Relaxed structures from a DFT study of Al on La's site next to interstitial H in La2O3 (P-3m1)

They can include metastable forms, forms that only their symmetry keeps from distorting, and reference structures, such as a clean host or a free molecule. Many lattices were held, and may come from another functional. Learned potentials proposed many of the starting structures, and made any amorphous part.

A supercell with the defect (1 Al, 1 H, 27 La and 42 O atoms, charge +1), relaxed in r2SCAN:
71
Lattice="9.8381 -3.408 0 1.9676 -10.224 -6.127 -1.9676 10.224 -6.127" pbc="T T T"
O 0.01 -0.056 -12.183
La 5.895 -1.136 -10.784
La 7.909 -4.561 -10.732
La 1.966 -1.156 -10.737
La -0.006 2.215 -10.725
O 5.908 1.138 -10.123
O 9.817 -5.786 -10.017
O 3.96 -2.318 -10.033
O 7.838 -2.319 -10.041
O 1.996 1.116 -10.006
O 3.885 -4.608 -8.271
O 7.88 -4.59 -8.257
O 5.889 -1.125 -8.277
O -0.006 2.265 -8.269
O 3.937 2.31 -8.255
O 7.892 2.275 -8.306
O 6.373 -8.146 -8.177
O 1.928 -1.176 -8.238
O 9.366 -8.193 -8.14
La 9.839 -5.751 -7.658
La 5.859 -5.687 -7.671
La 3.924 -2.306 -7.656
La 7.866 -2.279 -7.652
La 5.91 1.144 -7.698
La 0.046 4.555 -7.668
La 3.965 4.621 -7.677
La 1.845 -5.726 -7.616
La 1.965 1.119 -7.636
H 7.828 -7.377 -6.704
O 4.089 -6.922 -6.198
O 1.859 -3.511 -6.203
O 5.894 -3.432 -6.156
O 5.918 3.504 -6.158
O 3.946 6.997 -6.235
O 3.906 0.019 -6.149
O 7.879 0.019 -6.14
O 1.938 3.46 -6.082
O -0.014 6.806 -6.101
O 5.626 -10.408 -6.009
O 10.123 -10.407 -6
O 7.854 -6.689 -6.016
O 0.001 0.043 -6.031
La 5.889 -1.117 -4.764
La 3.914 2.329 -4.776
La 7.887 2.287 -4.785
La 5.865 -7.991 -4.604
La 9.896 -8.007 -4.621
La 3.974 -4.528 -4.612
La 7.889 -4.464 -4.599
La 1.958 -1.09 -4.639
La 0.005 2.287 -4.605
La 1.906 5.676 -4.601
O 5.889 1.177 -4.171
O 2.041 -5.679 -3.952
O 5.922 -5.674 -3.961
O 9.836 -5.691 -4
O 3.975 -2.236 -4.003
O 3.906 4.533 -3.956
O 7.801 -2.19 -3.946
O 2.061 1.208 -3.941
O -0.098 4.589 -3.899
Al 5.894 1.128 -2.374
O 3.967 -4.466 -2.176
O 7.889 -4.45 -2.194
O 1.97 -1.111 -2.239
O 5.884 -0.652 -2.171
O 0.053 2.241 -2.184
La 9.838 -5.633 -1.563
La 3.979 -2.147 -1.532
La 7.841 -2.141 -1.507
La 2.1 1.136 -1.504

A supercell with the defect (1 Al, 1 H, 27 La and 42 O atoms, charge +1), relaxed in HSE06:
71
Lattice="9.8381 -3.408 0 1.9676 -10.224 -6.127 -1.9676 10.224 -6.127" pbc="T T T"
O 9.841 -3.489 -12.137
La 5.885 -1.15 -10.767
La 7.929 -4.566 -10.716
La 1.961 -1.154 -10.733
La -0.015 2.203 -10.713
O 5.909 1.131 -10.126
O 9.821 -5.798 -10.011
O 3.953 -2.326 -10.028
O 7.832 -2.317 -10.033
O 2.001 1.117 -10.002
O 3.878 -4.611 -8.271
O 7.891 -4.584 -8.253
O 5.879 -1.129 -8.278
O -0.008 2.259 -8.268
O 3.938 2.317 -8.25
O 7.891 2.274 -8.308
O 9.371 -8.2 -8.168
O 6.376 -8.135 -8.195
O 1.921 -1.178 -8.236
La 9.839 -5.769 -7.669
La 5.859 -5.673 -7.677
La 3.915 -2.309 -7.665
La 7.86 -2.274 -7.656
La 5.91 1.138 -7.71
La 0.046 4.55 -7.675
La 3.973 4.629 -7.685
La 1.831 -5.733 -7.624
La 1.968 1.115 -7.644
H 7.805 -7.371 -6.705
O 3.944 7.056 -6.27
O 4.145 -6.943 -6.202
O 1.821 -3.54 -6.222
O 5.887 -3.433 -6.161
O 3.892 0.019 -6.153
O 7.861 0.021 -6.153
O 5.918 3.525 -6.158
O 1.933 3.463 -6.069
O -0.028 6.784 -6.094
O 5.606 -10.43 -6.024
O 10.151 -10.424 -6.017
O 7.86 -6.686 -6.021
O 0.009 0.064 -5.995
La 5.88 -1.112 -4.759
La 3.911 2.345 -4.775
La 7.888 2.282 -4.788
La 5.863 -7.978 -4.584
La 9.902 -8.002 -4.606
La 3.979 -4.527 -4.592
La 7.895 -4.456 -4.589
La 1.953 -1.072 -4.623
La 0.008 2.276 -4.592
La 1.887 5.664 -4.583
O 5.88 1.183 -4.193
O 9.835 -5.691 -3.995
O 3.965 -2.241 -4.009
O 3.904 4.548 -3.958
O 2.045 -5.684 -3.95
O 5.926 -5.665 -3.95
O 7.792 -2.187 -3.948
O 2.073 1.215 -3.933
O -0.104 4.581 -3.898
Al 5.891 1.134 -2.396
O 3.967 -4.471 -2.175
O 7.894 -4.445 -2.196
O 1.962 -1.106 -2.24
O 5.875 -0.647 -2.203
O 0.059 2.23 -2.184
La 9.835 -5.633 -1.569
La 3.977 -2.143 -1.538
La 7.831 -2.13 -1.516
La 2.119 1.142 -1.509

A supercell with the defect (1 Al, 1 H, 27 La and 42 O atoms, charge +1), relaxed in PBEsol:
71
Lattice="9.8381 -3.408 0 1.9676 -10.224 -6.127 -1.9676 10.224 -6.127" pbc="T T T"
O 9.822 -3.513 -12.113
La 5.868 -1.156 -10.78
La 7.932 -4.57 -10.716
La 1.945 -1.167 -10.737
La -0.03 2.203 -10.717
O 5.89 1.131 -10.145
O 9.81 -5.815 -10.013
O 3.942 -2.332 -10.032
O 7.816 -2.317 -10.034
O 1.999 1.122 -10.025
O 3.881 -4.598 -8.291
O 5.869 -1.128 -8.308
O -0.022 2.26 -8.266
O 3.927 2.33 -8.275
O 7.882 2.277 -8.337
O 9.467 -8.222 -8.217
O 7.907 -4.574 -8.247
O 1.907 -1.179 -8.241
O 6.48 -8.106 -7.935
La 9.835 -5.815 -7.675
La 5.859 -5.635 -7.663
La 3.909 -2.305 -7.668
La 7.835 -2.266 -7.661
La 1.962 1.114 -7.666
La 5.906 1.139 -7.731
La 0.029 4.558 -7.681
La 3.966 4.646 -7.707
La 1.873 -5.755 -7.622
H 7.595 -7.337 -6.701
O 3.935 7.034 -6.283
O 4.105 -6.906 -6.211
O 1.843 -3.551 -6.221
O 5.88 -3.425 -6.199
O 3.902 0.05 -6.172
O 7.794 0.052 -6.159
O 5.899 3.514 -6.17
O 1.952 3.452 -6.077
O -0.047 6.766 -6.097
O 5.589 -10.488 -6.04
O 10.15 -10.432 -6.027
O 7.901 -6.675 -6.012
O 0.051 0.098 -5.936
La 3.918 2.366 -4.867
La 7.887 2.251 -4.762
La 5.882 -1.084 -4.746
La 5.86 -7.955 -4.598
La 9.889 -7.998 -4.629
La 3.953 -4.517 -4.603
La 7.907 -4.456 -4.603
La 1.955 -1.054 -4.619
La 0.041 2.251 -4.581
La 1.894 5.657 -4.591
O 5.834 1.209 -4.137
O 9.844 -5.687 -4.001
O 5.917 -5.648 -3.967
O 3.968 -2.227 -4.009
O 7.796 -2.177 -3.955
O 2.03 -5.687 -3.948
O 2.136 1.236 -3.893
O 3.911 4.53 -3.94
O -0.076 4.551 -3.911
Al 5.929 1.137 -2.331
O 3.948 -4.473 -2.19
O 7.897 -4.449 -2.215
O 1.954 -1.097 -2.241
O 5.893 -0.666 -2.183
O 0.076 2.199 -2.18
La 9.834 -5.641 -1.572
La 3.974 -2.146 -1.538
La 7.832 -2.136 -1.521
La 2.15 1.143 -1.49

A supercell with the defect (1 Al, 1 H, 27 La and 42 O atoms, charge +1), relaxed in RPBE:
71
Lattice="9.8381 -3.408 0 1.9676 -10.224 -6.127 -1.9676 10.224 -6.127" pbc="T T T"
O 9.835 -3.479 -12.17
La 5.887 -1.136 -10.797
La 7.914 -4.564 -10.732
La 1.957 -1.161 -10.743
La -0.017 2.215 -10.73
O 5.899 1.136 -10.141
O 9.814 -5.8 -10.021
O 3.954 -2.319 -10.041
O 7.829 -2.321 -10.046
O 1.993 1.12 -10.023
O 3.888 -4.596 -8.278
O 5.885 -1.122 -8.288
O -0.013 2.266 -8.269
O 3.933 2.315 -8.268
O 7.888 2.274 -8.319
O 9.436 -8.212 -8.17
O 7.893 -4.584 -8.244
O 1.917 -1.175 -8.24
O 6.427 -8.124 -8.04
La 9.838 -5.784 -7.665
La 5.857 -5.66 -7.663
La 3.918 -2.297 -7.66
La 7.857 -2.273 -7.655
La 5.908 1.145 -7.713
La 0.04 4.558 -7.673
La 3.963 4.627 -7.69
La 1.869 -5.738 -7.618
La 1.961 1.119 -7.65
H 7.673 -7.362 -6.71
O 4.077 -6.906 -6.21
O 1.867 -3.515 -6.206
O 5.89 -3.421 -6.167
O 3.903 0.028 -6.159
O 5.907 3.501 -6.165
O 3.94 6.982 -6.238
O 7.858 0.027 -6.139
O 1.95 3.455 -6.09
O -0.021 6.795 -6.107
O 5.623 -10.429 -6.017
O 10.112 -10.405 -6.002
O 7.887 -6.698 -6.014
O 0.021 0.075 -5.996
La 5.887 -1.107 -4.756
La 3.919 2.344 -4.813
La 7.892 2.267 -4.772
La 5.862 -7.981 -4.611
La 9.891 -8.009 -4.638
La 3.963 -4.52 -4.617
La 7.893 -4.458 -4.605
La 1.957 -1.077 -4.636
La 0.019 2.273 -4.601
La 1.913 5.675 -4.608
O 5.865 1.186 -4.146
O 2.039 -5.682 -3.958
O 5.919 -5.665 -3.975
O 9.839 -5.689 -4.009
O 3.973 -2.229 -4.003
O 7.798 -2.184 -3.946
O 2.098 1.224 -3.916
O 3.911 4.527 -3.946
O -0.077 4.574 -3.91
Al 5.92 1.127 -2.333
O 3.959 -4.467 -2.179
O 7.891 -4.452 -2.201
O 1.963 -1.107 -2.234
O 0.061 2.222 -2.175
O 5.892 -0.667 -2.142
La 9.836 -5.639 -1.566
La 3.975 -2.15 -1.529
La 7.843 -2.146 -1.505
La 2.118 1.14 -1.492
